Q: What does r2SCAN+rVV10 give for AlGeSe3 (R-3)?
A: The formation energy is -0.63 eV/atom.

Q: What does r²SCAN give for CaNdNi₄P₄ (#123)?
A: The formation energy is -0.99 eV/atom.

Task: estimate the r²SCAN result for Ti₃Sb (#223).
Answer: formation energy -0.44 eV/atom

Task: estimate the r2SCAN+rVV10 result for SrHgPb (#186).
Answer: formation energy -0.60 eV/atom

Task: estimate the r²SCAN result for FeSi-type OsSi (#198).
Answer: formation energy -0.38 eV/atom
Experiment gives it a formation enthalpy of -0.338 eV/atom (298 K).

Task: estimate the r2SCAN+rVV10 result for La₂Cu₂Al (#71).
Answer: formation energy -0.28 eV/atom

Task: estimate the r2SCAN+rVV10 result for AgAlSnTe4 (I-4).
Answer: formation energy -0.30 eV/atom

Q: What does r2SCAN+rVV10 give for BaZnO₂ (#63)?
A: The formation energy is -2.32 eV/atom.

Q: What does r2SCAN+rVV10 give for YZr4N4 (Cm)?
A: The formation energy is -1.79 eV/atom.

Task: estimate the HSE06 result for KCa₂LaF₈ (#139).
Answer: formation energy -3.95 eV/atom

Task: estimate the r2SCAN+rVV10 result for In₆WO₁₂ (#148).
Answer: formation energy -2.00 eV/atom

Q: What does r²SCAN give for Co₈Ni₂₃Ru (#123)?
A: The formation energy is 0.03 eV/atom.